{"formula": "C15H12ClNO2", "sg": "C2", "xc": "r2SCAN+SOC", "r2SCAN+SOC band gap [eV]": 3.89}
{"formula": "InAl3N4", "sg": "Cm", "xc": "r2SCAN+SOC", "r2SCAN+SOC band gap [eV]": 2.75}